Within DFT (r2SCAN), SrBeGeO4 (P63) is found to have a net spin moment of 0.00 Bohr magnetons per atom.

Within DFT (r2SCAN), Mg6PdO8 (Fm-3m) is found to have a net spin moment of 0.00 Bohr magnetons per atom.

Within DFT-PBEsol, Al4Mo5ReN12 (Amm2) is found to have a net spin moment of 0.00 Bohr magnetons per atom.

Within DFT (r2SCAN), Sr8NiFe6RhO24 (P4/mmm) is found to have a net spin moment of 0.63 Bohr magnetons per atom.

Ag16BiO48Ta15 (R-3) was studied in r²SCANh, where its net spin moment equals 0.00 Bohr magnetons per atom.

Within DFT (r2SCAN), AlNiTa (Imma) (remark: the magnetic order is undecided) is found to have a net spin moment of 0.11 Bohr magnetons per atom.

La2Si (I4/mcm) was studied in DFT (r2SCAN), where its net spin moment equals 0.00 Bohr magnetons per atom.

Within r²SCAN+rVV10, ordered CoSb0.5As0.5 (P-6m2) is found to have a net spin moment of 0.00 Bohr magnetons per atom.

Within DFT (r2SCAN), Ag17Bi (C2/m) is found to have a net spin moment of 0.00 Bohr magnetons per atom.

ordered BeTe0.25S0.75 (Pmn21) was studied in hybrid DFT (HSE06), where its net spin moment equals 0.00 Bohr magnetons per atom.

In3Te5Zn (P3m1) was studied in rev-vdW-DF2, where its net spin moment equals 0.00 Bohr magnetons per atom.

Within r²SCAN+rVV10, SeSiSr4Te (I212121) is found to have a net spin moment of 0.00 Bohr magnetons per atom.